First-principles data

Compound, Symmetry, Case, Functional, Remark, Result
6L WS2 with AbA-BcB-CaC-AbA-BcB-AbA stacking, -, "sites labeled bottom to top, uppercase for anions and lowercase for cations", DFT-LDA, not checked against measurements, unit-cell parameter frozen at the single-layer value 3.131 Å; potential step (top vacuum minus bottom vacuum) -236.3 mV; out-of-plane polarization P_2D (positive upward) -2.092 pC/m
bare rutile SnO2(110), -, "ordered monolayer of the sulfonic acid C6H6O3S (R-SO3H → RSO3* + H*, R = phenyl, H* on a surface anion)", r2SCAN+rVV10 on rev-vdW-DF2 geometries, "this kind of calculation missed its lab check; sensitive to the slab's thickness; at one density or more, not every molecule is bonded to the surface", "energetically most favorable coverage on a per-molecule basis (out of 2.33, 3.11 and 4.66) 2.33 molecules/nm²"
"solution-phase oxidation by HO2⁻ of the Ge–Sn linkage in GeF3–SnH3 (a cluster mimicking GeSn, with water as solvent)", -, "3 additional explicit waters, etchant concentration 1 mol L⁻¹, via a stepwise oxidation mechanism, not the lowest route located", PBE0-D3(BJ)/SMD//B3LYP-D4, "this method missed its lab check; rough, as a constrained structure stands in for a saddle", Δ‡G at 25 °C (greatest increase from the reactants or any preceding local minimum) 58.6 kJ/mol
bare Mo(110), -, "band of the rock of CH3 bonded to C (mixed with the wag of CH2 bonded to C and Zn; the 4th highest in wavenumber of 5 such; 2 modes per cell) at the reacting site after the step ZnEt2 → ZnEt* + Et*, 1.1 nm² cell", GGA-PBEsol, not checked against measurements; the product may have lower forms, out-of-plane IR intensity per cell 1.5 km/mol
a 5-atom In cluster on bare TiC(100), -, unreacted with the surface, r2SCAN+rVV10, "this method missed its lab check; a larger cell may hold a lower, longer shape", energy of the heaped or upright form relative to the flat-lying form 0.48 eV
supported Co_6 cluster on bare IrO2(110), -, "putative global minimum, unreacted with the surface", RPBE, the same calculation in r2SCAN+rVV10 missed its lab check; may include a change of the surface itself; rests on an intact structure that is metastable against reacting with the surface; the thin slab distorts, energy required to break up into separate 3- and 3-atom clusters on the surface 0.28 eV
gaseous IrOBr4, -, name: tetrabromooxoiridium, binary-encounter-Bethe (BEB) theory on G0W0 levels//ωB97X-D3(BJ), not checked against measurements, electron-impact TICS at 70 eV 23.9 Å²; electron-impact TICS at 100 eV 22.7 Å²; electron-impact TICS at 200 eV 17.5 Å²; electron-impact TICS at 500 eV 10.0 Å²; electron-impact TICS at 1000 eV 6.03 Å²
HfO2, Pca21, "Al on Hf's site next to F on O's site, charge +1, spin 1/2, on the O site with 3 Hf at a mean 2.10 Å, about C1 symmetry, nucleus: Hf with 7 O at 2.01 to 2.55 Å, 2.55 Å from the atom with the most spin", DD-PBE0 on HSE06 geometries, "a lower, rearranged state exists; the electron may be partly the host's own; the isotropic part lacks core polarization", isotropic hyperfine coupling constant of ¹⁷⁷Hf -5.25 MHz; dipolar ¹⁷⁷Hf hyperfine coupling constant T (A∥ = a_iso + 2T) 0.86 MHz
monoclinic zirconium dioxide, No. 14, "scandium dopant on a zirconium site next to a scandium dopant on a zirconium site, charge -1, spin 1/2, about C1 symmetry, nucleus: Sc with 7 O at 2.06 to 2.27 Å, part of the defect, 2.15 Å from the atom with the most spin", DD-PBE0 on HSE06 geometries, transition-metal guests' couplings missed their lab check; this charge is never the stable one, Fermi contact hyperfine coupling of ⁴⁵Sc -13.4 MHz; ⁴⁵Sc dipolar hyperfine coupling constant T (A∥ = a_iso + 2T) 0.37 MHz
hydroxyl-terminated bixbyite In2O3(111) with 3.4 bridging OH groups per square nanometer, -, "In atom (in C2H6In; bonded to 2 C, and to 2 O of the surface) of the adsorbed product of the step O-H* + InMe3 → O-InMe2* + CH4, surface coverage 0.56 nm⁻²", r2SCAN on r2SCAN+rVV10 geometries, the product may have lower forms, "Q_Bader of In (ground state) 1.40 e; Bader charge of In with the core hole (hole charge included) 1.80 e; screening electrons gained by the adsorbate with the core hole (Bader count, which overstates charge transfer) 0.24"
"fluorinated monoclinic HfO2(-111), with 18.3 F per nm²", -, "reaction Hf* + 4 F* + 3 Hdmae(g) → Hf vacancy + HfF(dmae)3(g) + 3 HF(g) (dmae = 2-dimethylaminoethoxide) at a top Hf atom (originally bonded to 6 F; already out on the surface, 6.3 Å from its lattice site), in a rebuilt form of the surface, 1.31 nm² cell", HSE06-D3(BJ)//r2SCAN+rVV10, "r2SCAN+rVV10 missed its lab check on which materials etch; the surface has many rebuilt forms, and lower ones may exist; the surface is metastable, as it has a lower form", overall ΔE per removed atom 2.47 eV
CoSi, P213, "H trapped at a vacancy of Si, H next to 3 Co", r²SCAN, -, Bader charge on H -0.18 e; V_Bader(H) 3.7 Å3
cubic yttria, No. 206, "germanium dopant on an yttrium site next to a zirconium dopant on an yttrium site, charge +1, spin 1/2, on the Y site with 6 O at a mean 2.28 Å and the Y site with 6 O at a mean 2.28 Å, about C1 symmetry, nucleus: Ge with 3 O at 1.84 to 1.90 Å, part of the defect and with the most spin", r2SCAN on HSE06 geometries, this charge is never the stable one, ⁷³Ge NQCC (eQV_zz/h) -17.8 MHz; Voronoi atomic spin population ρ 0.469 electrons
SiOCH3 adsorbed on Si-terminated ZrSi2(021) (axes c < a < b), -, -, optB88-vdW//rev-vdW-DF2, the same calculation in rev-vdW-DF2 missed its lab check, "formation energy with CH4(g), H2O(g), SiH4(g) and H2(g) as reference species -0.47 eV"
Pd₁/h-BN monolayer (single adatom), -, -, r2SCAN+rVV10, this method missed its lab check on barriers, hopping barrier along the easiest diffusion direction 0.202 eV
non-crystalline Ga-Zn oxide of metal composition Ga:Zn = 1:1, -, "O atom (bonded to 1 Ga and 2 Zn; 2.85 Å from the defect) at an O vacancy holding two H (charge +2; as one H on metal and a hydroxyl; the missing O was bonded to 2 Ga and 1 Zn; nearest metals Ga at 1.7 Å, Ga at 1.9 Å, Zn at 2.3 Å, Zn at 2.7 Å and Ga at 3.4 Å)", r²SCAN, such values missed their lab check; a learned potential made the glass, nuclear quadrupole coupling constant C_Q of ¹⁷O -4.20 MHz; asymmetry parameter η of the electric field gradient tensor 0.85
Mg3CdTe4, P-43m, "K on Cd's site, an ordered alloy", DD-RSH-CAM, -, "minimum K–Te interatomic distance in charge state -1 3.18 Å; K displacement from the ideal lattice site, charge state -1 0.04 Å"
Sc(Me-amd)Cp2 adsorbed on Al/Sc-terminated Al3Sc(111) precovered with 15.3 Al per nm², -, "2.03 nm² cell, Me-amd: N,N'-dimethylacetamidinate", rev-vdW-DF2, "this method missed its lab check on clean surfaces; the surface itself rearranges; the layer rearranges into a higher form than its reference, and a lower one may exist", adsorption energy E_ads (negative = bound) -0.97 eV
gaseous SiCpMe2, -, name: (cyclopentadienyl)dimethylsilicon, G0W0@ωB97X-D3(BJ)//ωB97X-D3(BJ), not checked against measurements, "EB of occupied level 19 (numbered from the HOMO, degenerate levels grouped) 22.1 eV; EB of occupied level 20 (numbered from the HOMO, degenerate levels grouped) 22.4 eV; EB of occupied level 21 (numbered from the HOMO, degenerate levels grouped) 22.8 eV; EB of occupied level 22 (numbered from the HOMO, degenerate levels grouped) 26.4 eV"
pristine hexagonal La2O3(0001), -, "C atom (bonded to 3 H and N; one of 2 alike) of intact adsorbed SiMe3(NMe2), surface coverage 0.83 nm⁻²", PBEsol ΔSCF on r2SCAN+rVV10 geometries, "its lab check passed, but had no case like this; a little less sure, as it converged slowly", "C 1s core-level binding energy (CLBE, from the surface's pre-adsorption vacuum level, aligned to one measured peak) 290.37 eV"
single Cl atom on freestanding 1L h-BN with one V_N defect, -, "relaxed defect asymmetric between its two sides, one designated the upper", transition-state theory on HSE06-D3(BJ) on r2SCAN+rVV10 geometries, "not checked against measurements; the atom probably desorbs more easily than it passes; assumes that the spin changes freely; rough, by a factor of ten or more; no tunnelling", "log10 of the penetration rate constant in s⁻¹ from the landing site when arriving from above, 25 °C -77.9; log10 of the penetration rate constant in s⁻¹ from the landing site when arriving from above, 400 °C -27.8"
non-crystalline SiBCN with 8 atom % H (represented by Si28B24N54C8H10), -, "one Xe atom, at one cell's bottleneck, in a ring of 4 Si, 4 B, 2 C and 6 N atoms, centred 1.2 Å from the nearest atom of the undisturbed glass, closest contact Xe to H 2.65 Å, at the transition state", r2SCAN+rVV10, the glass is a bond-switching model; bonds of the glass change, harmonic vibrational frequency of the guest's highest mode with the glass atoms frozen 140 cm^-1; harmonic vibrational frequency of the guest's 2nd highest mode with the glass atoms frozen 130 cm^-1
sapphire (aluminum oxide), -, "tantalum dopant on an aluminum site, M_tot = 1 μ_B at q = +1, M_tot = 2 μ_B at q = 0", HSE, -, configuration-coordinate difference ΔQ between the q = +1 and q = 0 equilibrium geometries 1.20 amu^½ Å; maximum displacement of any atom between the q = +1 and q = 0 geometries 0.11 Å
reaction Ru(C2H5)Cp(CO)2* → Ru(C2H5)(CO)2* + (Cp)* on Ru(0001) precovered with 7.5 NH per nm², -, in-plane cell area 1.59 nm², harmonic transition-state theory on optB88-vdW//rev-vdW-DF2, "the same calculation in rev-vdW-DF2 missed its lab check on clean surfaces' barriers; the layer has a lower arrangement that the search missed; may be too fast, as any rise to the separated fragments isn't counted", log10(kf/s⁻¹) at 200 °C -3.0; log10(kf/s⁻¹) at 300 °C 0.2; log10(kf/s⁻¹) at 400 °C 2.5
reaction of Hf(OH)F3 with H2O to form Hf(OH)2F2 and HF in the gas phase, -, -, r2SCAN-D4//ωB97X-D3(BJ), the same calculation in ωB97M-V missed its lab check on transition metals' reaction enthalpies, enthalpy change from reactants to products at 298 K 49.7 kJ/mol
W in place of one Si atom 2.8 Å below the Si/Ti-terminated C54-TiSi2(131) surface, -, axes a < b < c, rev-vdW-DF2, this method missed its lab check on pure metals, "substitution energy of W for Si relative to bulk W and bulk Si 1.57 eV; impurity segregation energy, E(this site) − E(same site type 4.6 Å deep) -0.42 eV"
amorphous InGaZnO_x (In/Ga/Zn molar ratio 4/1/1), -, "O atom (bonded to 3 In; 3.09 Å from the defect) at an O vacancy with one H 2.9 Å away (charge -1; as H on metal; the missing O was bonded to 3 In and 1 Zn; the metals nearest to the vacant site are In at 1.9 Å, In at 2.1 Å, Zn at 2.2 Å, In at 2.2 Å and In at 3.6 Å)", r²SCAN, "such values missed their lab check; a learned potential made the glass; it may ionize in a larger cell; metals trap two of the electrons, and in HSE06 such forms are almost never as stable as charge +1", nuclear quadrupole coupling constant C_Q of ¹⁷O 4.94 MHz; asymmetry parameter η of the electric field gradient tensor 0.46
single Al adatom on the Al_0.75Ti_0.25 surface alloy on Al(111) (alloyed in the top layer only), -, -, RPBE, the same calculation in r2SCAN+rVV10 missed its lab check on metal adatoms; the added element's arrangement is assumed, "adatom adsorption energy, E_ads = E(slab+atom) − E(slab) − E(atom) -2.252 eV"
gaseous V(vinyl)Cl3, -, name: trichloro(vinyl)vanadium, G0W0@ωB97X-D3(BJ)//ωB97X-D3(BJ), not checked against measurements, "EB of occupied level 1 (numbered from the HOMO, degenerate levels grouped) 9.5 eV; EB of occupied level 2 (numbered from the HOMO, degenerate levels grouped) 10.8 eV; EB of occupied level 3 (numbered from the HOMO, degenerate levels grouped) 11.2 eV; EB of occupied level 4 (numbered from the HOMO, degenerate levels grouped) 11.5 eV; EB of occupied level 5 (numbered from the HOMO, degenerate levels grouped) 12.1 eV; EB of occupied level 6 (numbered from the HOMO, degenerate levels grouped) 12.5 eV"
Si3N4/GaN structure with polar interfaces, -, "N vacancy (charge +1; 6.0 Å into the GaN from the interface at the N face (000-1) of GaN; nearest its centre are Ga at 1.9 Å, Ga at 2.0 Å and Ga at 2.0 Å) in a stack", PBEsol on HSE06 geometries, atoms' shifts narrowly missed their lab check; one small model of the interface, "change in initial-state Ga 2p binding energy caused by the defect at one atom 1.9 Å from its centre 0.95 eV; change in Ga 2p binding energy on introducing the defect (initial-state model, 3-atom average at 2.0 Å from the defect centre) 0.97 eV; change in N 1s binding energy on introducing the defect (initial-state model, 3-atom average for the lower-valued of 2 kinds of site 3.1 Å from the defect centre) 0.48 eV; initial-state contribution to the defect-induced N 1s binding-energy shift ΔEB, averaged over 3 atoms 3.1 Å from the defect center (algebraically higher of 2 distinct shifts at that distance) 0.54 eV; change in initial-state Ga 2p binding energy caused by the defect at one atom 3.2 Å from its centre 0.37 eV; change in N 1s binding energy on introducing the defect (initial-state model, 6-atom average at 3.2 Å from the defect centre) 0.48 eV"
4H-SiC (P63mc) with Al on 0.781% of the C sites (3.8×10²⁰ cm⁻³), -, "periodic array of neutral dopants, site beside 4 Si (quasi-cubic), at the undoped r2SCAN lattice, site symmetry 3m, no spin-orbit coupling", r²SCAN, "not checked against measurements; another form is close in energy, and other methods may prefer it", "doping-induced shift of the lowest level of the split conduction band edge (minority spin) -0.001 eV; spectral weight, lowest split CBM level (minority spin) 63 %; energy shift on doping of the second-lowest component of the split conduction band minimum in the minority-spin channel 0.041 eV; minority-spin spectral weight carried by the second-lowest level arising from the splitting of the conduction band minimum (CBM) 28 %"
bare anatase TiO2(001), -, "etch step *Ti + *OH + HCl(g) → *Ti-Cl + H2O(g) (HCl turning OH into H2O; once the site has reacted with 1 HCl), 1.28 nm² cell", ωB97M-V//r2SCAN+rVV10, "not checked against measurements; a higher saddle may lie on the way; a lower path may exist; a spin crossing wasn't calculated; the path doesn't form the gaseous product; the saddle covers only a later part of the step; the surface is metastable, as it has a lower form", reaction barrier with respect to the adsorbed reactant 0.02 eV; ΔETS (relative to the separated reactants) -0.21 eV